{"formula": "anatase TiO₂", "case": "N-Mg pair (NO–MgTi), charge 0, spin 1/2, about Cs symmetry, nucleus: Ti with 5 O at 1.77 to 2.06 Å and 1 N at 2.02 Å, 2.02 Å from the atom with the most spin", "xc": "hybrid DFT (HSE06)", "remark": "the sign means little, as η is near 1", "⁴⁷Ti quadrupolar coupling constant [MHz]": 38.1, "η_EFG": 0.91}
{"formula": "tantalum arsenide (TaAs)", "sg": "I4₁md", "case": "free-standing (001) nanofilm (thickness 1.17 nm), 8 atomic layers, unlike faces with the top one Ta-terminated, with 8.4 H atoms/nm² adsorbed in an ordered layer on the top face, 300 K, current along the more conductive in-plane <100> axis", "xc": "RPBE on rescaled r²SCAN geometries", "remark": "not checked against measurements", "width-normalised Sharvin conductance G_Sh/W [G₀/nm]": 6.65, "area-specific ballistic conductance G_bal/A [×10¹⁵ S/m²]": 0.435, "ratio of ballistic conductance per cross-sectional area to that of the bulk": 10.8, "fraction of bulk conductivity at the same constant scattering time": 8.39}
{"formula": "clean (111) surface of aluminum", "case": "band of the antisymmetric C-H stretch of CH3 bonded to Si (the lower in wavenumber of 2 such; 4 modes per cell) at the reacting site after the step SiMe3(NMe2) → SiMe3* + NMe2*, 1.1 nm² cell", "xc": "rev-vdW-DF2", "remark": "not checked against measurements; the product may have lower forms", "I_IR per cell (E ⊥ surface) [km/mol]": 17}
{"formula": "nitrogen substituting for carbon with added hydrogen close to the interface of SiO₂ with the (0001) and (000-1) faces of 4H-SiC", "case": "3.9 Å into the 4H-SiC from interface 1, the Si face, (0001), of 4H-SiC against SiO2", "xc": "hybrid DFT (HSE06)", "remark": "one site in one model; the passivant doesn't stay bonded at the defect; its depth differs with its charge; this method missed its lab check", "thermodynamic charge-state transition energy (+2/0) measured from the valence band top of 4H-SiC [eV]": 1.14}
{"formula": "4H-SiC", "sg": "P63mc", "case": "interstitial Mo, 4H polytype, charge +2, spin 1, about Cs symmetry, nucleus: Si with 4 C at 1.76 to 2.04 Å and 1 Mo at 2.24 Å, 2.24 Å from the atom with the most spin, mean of 2 alike", "xc": "r²SCAN on HSE06 geometries", "remark": "the ground state is unsure; the isotropic part lacks core polarization", "isotropic HFCC of ²⁹Si [MHz]": 13.1, "²⁹Si dipolar hyperfine coupling T (A∥ = a_iso + 2T) [MHz]": 1.08}
{"formula": "the product complex of the gas-phase protolysis TaH3(CH3O)2 + H2 → TaH4(CH3O) + CH3OH", "case": "singlet", "xc": "ωB97X-D3(BJ)", "entropy with respect to the infinitely separated reactants (298 K, 1 bar) [J/(mol K)]": -114.4, "q_Hirshfeld (first reactant fragment) [e]": -0.02}
{"formula": "hydroxylated α-Al₂O₃(0001) (15.3 bridging OH/nm²)", "case": "band of the O-H stretch of hydrogen-bonded OH bonded to two Al (mixed with the O-H stretch of weakly hydrogen-bonded OH bonded to two Al; one mode per cell) at the reacting site after the step O-H* + SiH2Cl2 → O-SiH2Cl* + HCl, 1.4 nm² cell", "xc": "r²SCAN+rVV10", "remark": "the product may have lower forms", "mean bond distance of the stretching bonds [Å]": 0.959, "Cartesian harmonic force constant k coupling the two atoms along their bond [eV/Å²]": 49.2, "participation of the named motion in the band [%]": 52, "hydrogen-bond length from H to H [Å]": 1.72}
{"formula": "interstitial H in non-crystalline In-Zn oxide of metal ratio In:Zn = 5:1", "case": "174-atom sample no. 7", "xc": "HSE06 (relaxed in HSE06) + transition-state theory with r²SCAN prefactors", "remark": "a learned potential made the glass; the activation energy is too high, to judge by measurements", "log10 of the Arrhenius prefactor of the diffusivity in cm²/s for charge +1 between 100 and 400 °C": -1.9}
{"formula": "bare Mo(110)", "case": "intact adsorbed CpH, coverage 0.89 per nm²", "xc": "r²SCAN on r²SCAN+rVV10 geometries", "electron work function (EWF) with adsorbate [eV]": 3.94}
{"formula": "heavily thallium-doped 4H-SiC (P6_3mc) with 1.56% silicon-site substitution (7.6×10²⁰ cm⁻³)", "case": "periodic array of neutral dopants, site beside 4 C (hexagonal), at the undoped r2SCAN lattice, site symmetry 3m, no spin-orbit coupling", "xc": "HSE06 on r²SCAN geometries", "remark": "not checked against measurements; another form is close in energy, and other methods may prefer it; one dopant per cell can't show mixed charge states", "free carriers per dopant in the host bands": 0.00}
{"formula": "clean (110) surface of tungsten", "case": "O atom (bonded to O) of intact adsorbed O2, coverage 0.88 per nm²", "xc": "r²SCAN+rVV10", "remark": "at best metastable, as a reacted form is lower", "O-O bond distance [Å]": 1.27, "height above the topmost non-hydrogen atom of the adsorbate-free surface [Å]": 3.3}
{"formula": "amorphous ternary oxide containing indium and gallium in a mole ratio of 3 to 1", "case": "O atom (neighbours In at 2.08 Å (which has 5 O), In at 2.11 Å (6 O), In at 2.12 Å (6 O)), defect-free, quenched sample 5, 1 eV broadening, energy scale calibrated to ZnO's measured peak", "xc": "LAK with a full core hole on r²SCAN geometries", "remark": "such values missed their lab check; a learned potential made the glass", "O K-edge absorption onset at a cross section of 0.25 Mb [eV]": 531.45, "center of mass of the O K-edge XAS spectrum between 528 and 548 eV [eV]": 538.34, "1st peak energy in O K-XANES (of 3 peaks) [eV]": 533.2, "E_peak (O K-edge XAS, 2nd of 3 peaks) [eV]": 535.7, "energy of the 3rd of 3 peaks in the O K-edge XAS spectrum [eV]": 538.5}